First-principles data

[r2SCAN meta-GGA] trigonal MgPb2ZnTe4 (P3m1): V/N = 38.2 Å^3/atom
[DFT (PBEsol)] rhombohedral Ti3VCrN5 (R3m), (0001) in-plane biaxial strain of +2%: V/N = 9.1 Å^3/atom
[DFT (PBEsol)] trigonal Ga3B2SbN3As3 (P31m): V/N = 14.7 Å^3/atom
[DFT (PBEsol)] VMnFeGa (P-43m): V/N = 11.5 Å^3/atom